Relaxed structures from a DFT study of a free-standing (-111) film of 6 cation layers cut from monoclinic (P21/c) ZrO2; bare, doped with 1 Be for Zr and 1 O vacancy per 44 Å² cell

They can include metastable forms, forms that only their symmetry keeps from distorting, and reference structures, such as a clean host or a free molecule. Many lattices were held, and may come from another functional. Learned potentials proposed many of the starting structures, and made any amorphous part.

A film (1 Be, 47 O and 23 Zr atoms), relaxed in r2SCAN+rVV10:
71
Lattice="6.7597 0 0 3.2553 6.5656 0 0 0 32" pbc="T T F"
O 8.56 4.44 7.004
O 5.572 3.575 7.441
O 0.3 0.218 7.538
O 3.402 2.406 7.916
Zr 3.569 4.533 7.888
O 4.034 0.023 8.159
Zr 5.414 1.62 8.158
Zr 2.084 0.908 8.438
Zr 7.188 4.523 8.43
O 7.379 2.358 8.953
O 5.181 5.482 9.15
O 2.378 4.64 9.498
O 5.16 1.909 10.13
O 2.371 1.18 10.518
O 6.931 4.31 10.737
Zr 7.139 2.115 11.065
O 0.184 0.061 11.209
Zr 5.407 5.685 11.301
Zr 8.885 5.059 11.493
O 4.091 4.14 11.622
Zr 3.873 2.111 11.764
O 7.375 6.475 12.078
O 1.9 3.018 12.273
O 5.821 2.246 12.639
O 5.188 6.119 13.332
O 9.126 5.311 13.708
O 3.645 1.884 13.907
Zr 7.136 6.232 14.232
O 6.935 4.194 14.373
Zr 2.137 3.299 14.498
Zr 5.628 2.625 14.656
O 7.584 1.729 14.766
Zr 3.88 6.257 14.911
O 4.126 4.042 15.246
O 5.395 0.611 15.439
O 5.836 6.383 15.826
O 1.931 3.69 16.496
O 5.877 2.888 16.877
O 3.644 6.031 17.069
Zr 3.897 3.818 17.395
O 3.691 1.779 17.573
Zr 5.647 0.873 17.668
Zr 2.373 0.204 17.832
O 7.588 5.875 17.945
Zr 7.373 3.839 18.086
O 0.872 1.62 18.424
O 5.395 4.763 18.609
O 2.58 3.97 18.966
O 5.467 1.217 19.691
O 2.616 0.483 20.084
O 7.139 3.604 20.223
Zr 7.384 1.391 20.579
O 3.72 5.925 20.749
Zr 5.656 5.016 20.892
Zr 2.383 4.37 20.952
O 4.326 3.439 21.075
Zr 4.119 1.418 21.256
O 7.653 5.739 21.558
O 2.087 2.393 21.796
O 6.104 1.584 22.22
O 5.496 5.171 22.943
O 2.727 4.637 23.143
O 3.734 1.048 23.234
Be 4.267 4.529 23.634
Zr 7.574 5.542 23.699
Zr 2.383 2.528 23.901
Zr 5.954 1.825 24.226
O 7.314 3.636 24.323
O 4.336 3.24 24.523
O 1.12 1.212 24.575
O 5.294 0.098 24.996

A film (1 Be, 47 O and 23 Zr atoms), relaxed in r2SCAN+rVV10:
71
Lattice="6.7597 0 0 3.2553 6.5656 0 0 0 32" pbc="T T F"
O 8.528 4.49 6.978
O 5.53 3.649 7.419
O 0.261 0.307 7.513
Zr 3.527 4.626 7.873
O 3.965 0.111 8.031
O 3.365 2.519 8
Zr 5.369 1.701 8.143
Zr 2.043 0.987 8.416
Zr 7.147 4.616 8.396
O 7.341 2.443 8.945
O 5.146 5.569 9.127
O 9.068 4.829 9.461
O 5.135 1.901 10.122
O 2.332 1.23 10.506
O 6.893 4.383 10.711
Zr 7.1 2.178 11.05
O 0.161 0.138 11.293
Zr 5.371 5.742 11.286
O 4.03 4.191 11.501
Zr 8.846 5.118 11.479
Zr 3.831 2.177 11.747
O 7.342 6.532 12.09
O 1.861 3.085 12.253
O 5.765 2.41 12.601
O 5.179 6.017 13.339
O 9.092 5.318 13.717
O 3.616 1.927 13.878
Zr 7.102 6.259 14.229
Zr 2.096 3.318 14.516
O 6.922 4.24 14.528
O 7.522 1.735 14.579
Zr 5.604 2.642 14.632
Zr 3.861 6.295 14.893
O 4.103 4.051 15.271
O 5.367 0.642 15.429
O 2.535 0.047 15.785
O 1.924 3.451 16.543
O 5.877 2.782 16.868
O 3.634 6.044 17.019
Zr 3.9 3.761 17.363
Zr 5.642 0.811 17.656
O 7.546 5.825 17.687
Zr 2.368 0.147 17.836
O 3.757 1.777 17.936
Zr 7.313 3.847 18.136
O 5.401 4.738 18.395
O 0.786 1.581 18.552
O 2.555 4.198 18.888
O 5.556 0.559 19.805
O 2.585 0.373 20.04
O 7.217 3.711 20.32
Zr 0.73 1.157 20.61
O 4.39 3.351 20.763
Zr 2.563 4.295 20.844
Zr 4.104 1.33 21.007
Be 5.927 3.694 21.331
O 3.61 5.918 21.54
O 2.242 2.304 21.64
O 6.091 2.063 21.989
O 5.927 4.745 22.565
O 3.988 0.741 22.984
O 2.331 4.366 23.048
O 1.077 0.833 23.621
Zr 4.207 5.366 23.625
Zr 2.389 2.386 23.702
Zr 5.857 1.709 23.975
Zr 7.308 5.255 24.062
O 4.232 3.027 24.362
O 7.375 3.16 24.566
O 8.977 6.389 24.716
O 5.669 5.585 25.022

A film (1 Be, 47 O and 23 Zr atoms), relaxed in r2SCAN+rVV10:
71
Lattice="6.7597 0 0 3.2553 6.5656 0 0 0 32.4" pbc="T T F"
O 8.542 4.467 7.024
O 5.556 3.595 7.46
O 0.28 0.236 7.563
O 3.385 2.419 7.914
Zr 3.552 4.55 7.908
O 4.023 0.043 8.203
Zr 5.398 1.64 8.179
Zr 2.066 0.93 8.456
Zr 7.171 4.541 8.451
O 7.361 2.378 8.97
O 5.164 5.502 9.167
O 2.368 4.631 9.522
O 5.141 1.954 10.149
O 2.353 1.211 10.534
O 6.914 4.333 10.757
Zr 7.122 2.14 11.086
O 0.161 0.083 11.196
Zr 5.39 5.712 11.312
Zr 8.868 5.086 11.51
O 4.08 4.17 11.665
Zr 3.855 2.14 11.781
O 7.357 6.505 12.083
O 1.884 3.044 12.295
O 5.809 2.247 12.663
O 5.161 6.195 13.331
O 9.109 5.351 13.715
O 3.626 1.925 13.926
Zr 7.118 6.273 14.24
O 6.914 4.229 14.346
Zr 2.119 3.34 14.508
Zr 5.605 2.673 14.673
O 7.574 1.782 14.832
Zr 3.864 6.3 14.915
O 4.098 4.091 15.256
O 5.379 0.652 15.44
O 5.819 6.374 15.82
O 1.907 3.798 16.512
O 5.853 2.966 16.885
O 3.628 6.102 17.095
Zr 3.869 3.885 17.419
O 3.662 1.84 17.494
Zr 5.614 0.939 17.669
Zr 2.346 0.292 17.825
O 7.553 5.938 17.971
Zr 7.361 3.903 18.08
O 7.597 1.73 18.412
O 5.368 4.797 18.641
O 2.598 4.007 19.037
O 5.477 1.229 19.677
O 2.494 0.551 19.944
O 7.084 3.682 20.259
Zr 7.445 1.476 20.543
Zr 5.781 5.291 20.78
O 3.755 5.871 20.903
Zr 2.232 4.484 21.023
Be 4.898 0.882 21.064
O 7.67 5.994 21.34
O 2.182 2.479 21.654
O 5.845 1.678 22.028
O 5.616 4.996 22.784
O 2.467 4.526 23.106
O 3.838 0.85 23.634
O 1.024 0.81 23.698
Zr 2.411 2.393 23.687
Zr 5.791 1.702 24.049
Zr 7.296 5.391 24.148
Zr 4.139 5.366 24.275
O 7.323 3.222 24.408
O 4.209 3.189 24.537
O 9.053 6.341 24.959
O 5.786 5.515 25.376

A film (1 Be, 47 O and 23 Zr atoms), relaxed in r2SCAN+rVV10:
71
Lattice="6.7597 0 0 3.2553 6.5656 0 0 0 32.4" pbc="T T F"
O 8.556 4.46 6.982
O 5.568 3.595 7.418
O 0.294 0.238 7.519
O 3.398 2.428 7.898
Zr 3.564 4.554 7.868
O 4.029 0.045 8.129
Zr 5.409 1.642 8.136
Zr 2.079 0.929 8.415
Zr 7.183 4.544 8.407
O 7.374 2.38 8.93
O 5.179 5.504 9.129
O 2.373 4.659 9.478
O 5.155 1.934 10.108
O 2.367 1.204 10.495
O 6.926 4.332 10.717
Zr 7.135 2.138 11.042
O 0.179 0.082 11.177
Zr 5.403 5.708 11.28
Zr 8.88 5.085 11.473
O 4.089 4.164 11.61
Zr 3.87 2.133 11.741
O 7.368 6.499 12.055
O 1.897 3.041 12.251
O 5.818 2.256 12.615
O 5.178 6.159 13.308
O 9.123 5.34 13.685
O 3.642 1.913 13.888
Zr 7.127 6.259 14.216
O 6.926 4.219 14.326
Zr 2.129 3.329 14.459
Zr 5.626 2.649 14.632
O 7.583 1.76 14.743
Zr 3.881 6.292 14.894
O 4.119 4.074 15.224
O 5.392 0.635 15.421
O 5.829 6.392 15.804
O 1.908 3.739 16.457
O 5.893 2.897 16.839
O 3.65 6.096 17.076
Zr 3.89 3.842 17.347
O 3.675 1.818 17.539
Zr 5.637 0.921 17.656
Zr 2.376 0.242 17.837
O 7.576 5.924 17.908
Zr 7.393 3.89 18.058
O 0.881 1.69 18.477
O 5.396 4.728 18.544
O 2.571 4.058 18.906
O 5.471 1.295 19.68
O 2.491 0.307 20.015
O 7.203 3.846 20.299
Zr 0.667 1.279 20.577
Zr 5.542 5.005 20.78
Be 4.903 1.994 20.912
O 4.28 3.379 20.883
Zr 2.427 4.182 20.956
O 3.586 5.884 20.988
O 2.058 2.278 21.727
O 5.913 1.741 22.069
O 5.818 5.086 22.779
O 2.308 4.499 23.05
O 0.998 0.752 23.726
O 3.87 0.776 23.72
Zr 2.369 2.325 23.711
Zr 5.789 1.635 24.064
Zr 4.13 5.319 24.239
Zr 7.307 5.306 24.286
O 4.202 3.178 24.419
O 7.333 3.14 24.545
O 9.089 6.238 25.012
O 5.694 5.436 25.418

A film (1 Be, 47 O and 23 Zr atoms), relaxed in r2SCAN+rVV10:
71
Lattice="6.7597 0 0 3.2553 6.5656 0 0 0 32.4" pbc="T T F"
O 8.535 4.44 7.01
O 5.548 3.572 7.446
O 0.274 0.214 7.549
O 3.378 2.4 7.912
Zr 3.543 4.529 7.895
O 4.013 0.02 8.174
Zr 5.39 1.617 8.166
Zr 2.06 0.908 8.443
Zr 7.162 4.518 8.436
O 7.355 2.356 8.958
O 5.158 5.48 9.155
O 2.357 4.621 9.508
O 5.136 1.921 10.136
O 2.347 1.185 10.522
O 6.908 4.309 10.744
Zr 7.117 2.116 11.073
O 0.158 0.059 11.194
Zr 5.385 5.686 11.3
Zr 8.862 5.062 11.499
O 4.073 4.144 11.645
Zr 3.849 2.113 11.769
O 7.352 6.479 12.073
O 1.878 3.019 12.283
O 5.803 2.228 12.649
O 5.161 6.159 13.323
O 9.103 5.323 13.705
O 3.619 1.896 13.912
Zr 7.113 6.244 14.231
O 6.911 4.201 14.34
Zr 2.114 3.311 14.502
Zr 5.598 2.647 14.659
O 7.569 1.751 14.816
Zr 3.86 6.269 14.902
O 4.094 4.061 15.243
O 5.374 0.627 15.427
O 5.816 6.348 15.818
O 1.899 3.763 16.505
O 5.857 2.935 16.875
O 3.62 6.07 17.068
Zr 3.866 3.849 17.412
O 3.644 1.804 17.451
Zr 5.621 0.913 17.642
Zr 2.323 0.265 17.814
O 7.562 5.913 17.988
Zr 7.358 3.862 18.08
O 7.567 1.658 18.46
O 5.358 4.792 18.622
O 2.604 3.973 19.021
O 5.356 1.332 19.638
O 2.668 0.554 19.966
O 7.074 3.672 20.226
Be 4.192 0.709 20.393
Zr 7.276 1.469 20.676
Zr 5.764 5.216 20.805
O 3.766 5.891 20.815
Zr 2.22 4.475 20.998
O 7.662 5.98 21.238
O 2.155 2.474 21.626
O 5.968 1.935 22.093
O 5.648 5.017 22.788
O 2.511 4.552 23.048
O 3.886 0.861 23.63
O 1.058 0.812 23.674
Zr 2.445 2.401 23.657
Zr 5.826 1.749 24.031
Zr 7.333 5.414 24.191
Zr 4.153 5.38 24.291
O 7.4 3.251 24.441
O 4.227 3.219 24.525
O 9.093 6.328 24.964
O 5.807 5.541 25.39

A film (1 Be, 47 O and 23 Zr atoms), relaxed in r2SCAN+rVV10:
71
Lattice="6.7597 0 0 3.2553 6.5656 0 0 0 31.9" pbc="T T F"
O 8.533 4.435 6.983
O 5.544 3.577 7.42
O 0.272 0.228 7.517
O 3.376 2.424 7.935
Zr 3.539 4.543 7.869
O 3.996 0.032 8.104
Zr 5.386 1.625 8.138
Zr 2.057 0.912 8.421
Zr 7.157 4.534 8.408
O 7.354 2.366 8.939
O 5.154 5.489 9.13
O 2.339 4.688 9.471
O 5.142 1.879 10.115
O 2.347 1.175 10.504
O 6.906 4.314 10.718
Zr 7.114 2.117 11.047
O 0.165 0.068 11.23
Zr 5.383 5.683 11.291
Zr 8.863 5.06 11.473
O 4.055 4.133 11.558
Zr 3.852 2.11 11.745
O 7.356 6.472 12.074
O 1.877 3.02 12.254
O 5.792 2.292 12.614
O 5.174 6.039 13.328
O 9.107 5.285 13.702
O 3.63 1.874 13.885
Zr 7.116 6.214 14.223
Zr 2.12 3.277 14.47
O 6.929 4.185 14.463
Zr 5.613 2.588 14.648
O 7.552 1.7 14.66
Zr 3.856 6.249 14.916
O 4.115 4.019 15.263
O 5.371 0.594 15.448
O 5.805 6.456 15.792
O 1.949 3.506 16.493
O 5.858 2.795 16.869
O 3.628 6.012 17.061
Zr 3.894 3.774 17.382
Zr 2.359 0.169 17.818
Zr 5.619 0.839 17.769
O 3.706 1.769 17.782
O 7.561 5.845 17.822
Zr 7.374 3.797 18.021
O 0.849 1.573 18.427
O 5.438 4.698 18.516
O 2.536 4.211 18.89
O 5.525 1.066 19.944
O 2.427 0.205 19.987
O 7.161 3.467 20.132
Zr 0.769 1.267 20.574
O 4.35 3.362 20.6
Zr 5.71 4.837 20.773
Be 4.539 1.858 20.929
Zr 2.39 4.238 20.893
O 3.798 5.807 21.347
O 2.196 2.368 21.527
O 7.541 5.411 21.735
O 4.387 1.64 22.488
O 7.246 1.267 22.81
O 5.505 4.334 22.981
O 2.63 4.299 23.16
Zr 3.92 5.887 23.456
Zr 2.475 2.192 23.603
Zr 7.398 5.215 23.714
Zr 5.619 2.2 23.94
O 2.508 0.081 24.137
O 8.937 6.562 24.433
O 7.429 3.28 24.48
O 3.954 2.548 24.917

A film (1 Be, 47 O and 23 Zr atoms), relaxed in r2SCAN+rVV10:
71
Lattice="6.7597 0 0 3.2553 6.5656 0 0 0 32.2" pbc="T T F"
O 8.526 4.464 6.987
O 5.54 3.596 7.421
O 0.267 0.232 7.524
O 3.37 2.417 7.87
Zr 3.537 4.549 7.869
Zr 5.382 1.639 8.139
O 4.008 0.04 8.162
Zr 2.053 0.929 8.416
Zr 7.155 4.538 8.414
O 7.348 2.377 8.929
O 5.15 5.5 9.132
O 2.355 4.632 9.486
O 5.123 1.953 10.106
O 2.342 1.206 10.493
O 6.902 4.334 10.717
Zr 7.111 2.139 11.046
O 0.152 0.08 11.169
Zr 5.38 5.711 11.27
Zr 8.856 5.08 11.476
O 4.071 4.172 11.632
Zr 3.84 2.14 11.744
O 7.345 6.504 12.052
O 1.872 3.039 12.252
O 5.793 2.243 12.612
O 5.161 6.189 13.305
O 9.098 5.352 13.687
O 3.614 1.933 13.901
Zr 7.113 6.276 14.208
O 6.916 4.231 14.305
Zr 2.098 3.336 14.513
Zr 5.592 2.69 14.625
O 7.547 1.764 14.778
Zr 3.854 6.292 14.86
O 4.086 4.122 15.216
O 5.361 0.636 15.417
O 5.841 6.369 15.828
O 1.953 3.622 16.519
O 5.798 2.96 16.757
O 3.578 6.111 17.052
Zr 3.972 3.906 17.365
Zr 5.752 1.151 17.548
O 3.745 1.676 17.577
Zr 2.256 0.263 17.803
Be 8.239 3.245 17.943
O 0.929 1.795 18.292
O 5.424 4.92 18.504
O 2.527 3.936 18.863
O 5.496 1.128 19.556
O 2.633 0.502 19.928
O 7.165 3.516 20.373
Zr 7.405 1.405 20.535
O 3.697 5.907 20.619
Zr 5.695 4.949 20.687
O 4.341 3.39 20.909
Zr 2.359 4.352 20.93
Zr 4.151 1.352 21.18
O 7.63 5.773 21.475
O 2.206 2.253 21.751
O 6.114 1.55 22.123
O 5.428 5.336 22.713
O 2.596 4.527 23.068
O 3.92 1.099 23.297
Zr 2.448 2.545 23.817
Zr 7.361 5.489 23.789
Zr 5.875 1.828 24.102
O 7.268 3.424 24.124
O 1.127 1.034 24.294
Zr 4.23 5.482 24.318
O 4.234 3.241 24.704
O 8.979 6.434 24.791
O 5.989 5.592 25.213

A film (1 Be, 47 O and 23 Zr atoms), relaxed in r2SCAN+rVV10:
71
Lattice="6.7597 0 0 3.2553 6.5656 0 0 0 32.2" pbc="T T F"
O 8.544 4.382 6.99
O 5.56 3.519 7.424
O 0.282 0.152 7.517
O 3.391 2.337 7.854
Zr 3.552 4.469 7.869
Zr 5.398 1.563 8.146
O 7.282 6.525 8.157
Zr 2.075 0.85 8.391
Zr 7.175 4.459 8.415
O 7.375 2.298 8.916
O 5.155 5.419 9.124
O 2.387 4.559 9.498
O 5.137 1.9 10.111
O 2.379 1.09 10.459
O 6.912 4.281 10.692
Zr 7.15 2.046 11.025
Zr 5.398 5.641 11.228
O 3.41 6.559 11.197
Zr 8.866 4.953 11.499
Zr 3.833 2.101 11.745
O 4.117 4.125 11.706
O 1.914 2.955 12.083
O 7.366 6.427 12.065
O 5.913 2.237 12.645
O 5.144 6.238 13.285
O 3.712 1.877 13.835
O 8.993 5.199 13.842
Zr 7.108 6.401 14.146
O 6.876 4.237 14.458
Zr 5.488 2.75 14.553
Be 8.372 4.079 14.822
Zr 3.869 6.084 14.832
O 5.692 0.788 15.26
O 4.235 4.175 15.264
O 2.481 0.122 15.687
O 1.922 3.694 16.294
O 5.877 2.889 16.793
O 3.636 6.039 17.014
Zr 3.862 3.817 17.307
O 3.706 1.806 17.534
Zr 5.664 0.909 17.562
O 7.569 5.897 17.637
Zr 2.364 0.234 17.712
Zr 7.39 3.868 17.931
O 0.879 1.654 18.315
O 5.423 4.784 18.487
O 2.538 4.046 18.85
O 5.47 1.175 19.583
O 2.62 0.478 19.94
O 7.153 3.594 20.117
Zr 7.407 1.392 20.447
O 3.695 5.93 20.64
Zr 5.649 5 20.709
O 4.319 3.424 20.923
Zr 2.359 4.382 20.903
Zr 4.14 1.38 21.146
O 7.602 5.749 21.479
O 2.148 2.324 21.69
O 6.109 1.636 22.074
O 5.414 5.34 22.722
O 2.589 4.565 23.059
O 3.898 1.125 23.252
Zr 2.435 2.58 23.774
Zr 7.347 5.519 23.788
Zr 5.868 1.864 24.053
O 7.263 3.458 24.124
O 1.115 1.058 24.231
Zr 4.208 5.51 24.319
O 4.219 3.263 24.673
O 8.962 6.48 24.772
O 5.969 5.63 25.21

A film (1 Be, 47 O and 23 Zr atoms), relaxed in r2SCAN+rVV10:
71
Lattice="6.7597 0 0 3.2553 6.5656 0 0 0 32.3" pbc="T T F"
O 8.461 4.626 7.015
O 5.465 3.784 7.456
O 6.953 0.446 7.558
Zr 3.461 4.761 7.91
O 3.898 0.249 8.073
O 3.3 2.657 8.05
Zr 5.306 1.837 8.181
Zr 7.079 4.755 8.435
Zr 1.977 1.123 8.465
O 7.273 2.582 8.988
O 5.079 5.705 9.171
O 8.998 4.969 9.492
O 5.07 2.024 10.164
O 2.266 1.364 10.553
O 6.827 4.524 10.754
Zr 7.028 2.315 11.091
O 6.849 0.276 11.335
Zr 5.296 5.881 11.342
O 3.957 4.325 11.518
Zr 8.778 5.254 11.507
Zr 3.779 2.314 11.787
O 4.015 0.096 12.143
O 1.797 3.213 12.294
O 5.704 2.585 12.643
O 5.09 6.159 13.399
O 9.035 5.407 13.712
O 3.551 2.07 13.917
Zr 7.051 6.371 14.265
Zr 2.056 3.445 14.501
O 7.478 1.88 14.606
Zr 5.543 2.732 14.707
O 6.9 4.37 14.705
Zr 3.744 6.457 14.956
O 5.334 0.747 15.28
O 4.029 4.246 15.287
O 2.458 0.177 15.86
O 2.041 3.319 16.602
O 5.647 2.938 16.911
O 3.577 6.042 17.221
Zr 3.866 3.979 17.343
O 7.519 5.756 17.733
Zr 2.373 0.044 17.842
Zr 7.286 3.624 18.024
Be 8.933 6.088 18.378
O 1.372 1.693 18.538
O 5.377 4.707 18.649
O 2.508 4.457 18.923
O 5.645 0.673 19.556
O 2.741 0.211 20.062
O 7.195 3.388 20.145
Zr 0.745 1.16 20.491
O 4.347 3.157 20.716
Zr 5.731 4.774 20.839
Zr 2.448 4.169 20.988
O 3.845 5.733 20.995
Zr 4.293 1.136 21.142
O 7.691 5.484 21.604
O 2.247 2.135 21.728
O 6.169 1.573 22.069
O 5.563 4.812 22.863
O 2.682 4.287 23.155
O 4.01 0.858 23.254
Zr 2.539 2.296 23.819
Zr 7.454 5.227 23.886
O 1.193 0.731 24.054
Zr 5.961 1.614 24.079
O 7.41 3.165 24.342
Zr 4.304 5.235 24.385
O 4.315 2.961 24.749
O 9.061 6.246 24.836
O 6.052 5.445 25.285
